DFT results

DFT-PBEsol run on zinc-blende aluminium arsenide [F-43m], neutral interstitial As, 32-atom cell, Al-rich growth conditions finished: defect formation enthalpy ΔHf = 4.11 eV